Simulation summary

Formula	Case	Theory	Remark	Surface stress along the 10.17 Å cell edge (tensile positive) [N/m]	Surface stress σ_s perpendicular to the 10.17 Å cell vector (negative if compressive) [N/m]	Absolute off-diagonal component of the surface stress tensor, with one axis along the 10.17 Å cell edge [N/m]
freestanding (001)-oriented tetragonal ZrO2 (P42/nmc) thin film with a thickness of 6 cation layers	indexed with a = 3.6 Å, b = 3.6 Å, c = 5.2 Å, (2×1) surface cell, unpassivated	r2SCAN+rVV10	not checked against measurements	1.97	1.96	5.86